When an O atom (bonded to 2 Ga and 1 Zn; 2.83 Å from the defect) at an O vacancy holding two H (charge 0; as two H on metals; the missing O was bonded to 1 In, 1 Ga and 1 Zn; nearest metals Ga at 1.9 Å, Zn at 2.3 Å, In at 2.5 Å, Ga at 2.8 Å and Ga at 3.1 Å) in a-InGaZnO$_4$ is calculated with r2SCAN (remark: such values missed their lab check; a learned potential made the glass; includes a lasting rearrangement of the glass), the quadrupole coupling C_Q of ¹⁷O is 6.06 MHz and the field-gradient asymmetry η is 0.32.